{"formula": "VMoO5", "sg": "P4/n", "xc": "optB88-vdW", "unit-cell parameter a [Å]": 6.610, "c lattice constant [Å]": 4.318, "experiment": "a = 6.608, c = 4.265 Å"}